First-principles data

With GGA-PBEsol, we obtain for rhombohedral KTlSn2Br6 [R3] a theoretical minimum direct band gap of 1.300 eV.
Calculations on orthorhombic MnFeCoSn [Pmmm] (same cell size and shape as MnCoRuSn) with optB88-vdW yield a D(E) averaged from about 0.2 eV below to about 0.2 eV above EF of 0.971 states/eV per atom, an average electron speed at the Fermi level of 1.465 10⁵ m/s, a spin polarization near the Fermi level of 54.15 % and a highest spin moment of any atom of 3.096 Bohr magnetons.
With SevenNet-0 (machine-learned potential), we obtain for monoclinic IrSbP [P21/c] (+1.5% biaxial strain parallel to (001)) a strain energy of 3.754 meV per atom and a half-trace of the in-plane stress tensor (compression negative) of 2.099 GPa.
Calculations on trigonal PbCd2Se3 [P3m1] with GGA-PBEsol yield a ΔEf of -0.45 eV/atom.
Calculations on tetragonal TiSiO4 [I41/a] with r2SCAN+rVV10+SOC yield a theoretical band gap of 2.89 eV.
With GGA-PBEsol, we obtain for rhombohedral Ti2Au2C [R-3m] an elastic stiffness constant C33 of 287.6 GPa, an elastic stiffness constant C44 of 66.76 GPa, a Drude plasma energy ħω_p averaged over directions of 2.558 eV, a ħω_p,ab of 2.414 eV, a c-axis Drude plasma frequency of 2.822 eV and a direction-averaged resistivity scaling figure of merit (ρ0λ) of 24.21 10⁻¹⁶ Ω m².
Calculations on monoclinic CoBr3 [C2/m] with WC yield a theoretical band gap of 0.74 eV.
Calculations on orthorhombic PbSi3CGe3 [Pmm2] with PET-MAD-S 1.6 (machine-learned potential) (remark: without LO-TO splitting) yield a maximum zone-center phonon frequency (no LO-TO splitting) of 752 1/cm.
With r²SCAN, we obtain for Ba2CaTe3 [P-3m1] a ΔEf of -2.03 eV/atom.
With SOGGA11, we obtain for cubic TiCu2 [Fd-3m] a lowest optical phonon frequency at Γ (imaginary shown as negative) of 97.99 1/cm.
Calculations on monoclinic ordered La3GeSe0.5S1.5 [C2] with r²SCAN yield an atomic volume of 28.0 A^3/atom.
Calculations on Cu2Al3 [P-3m1] with HSE yield an atomic volume of 14.8 A^3/atom.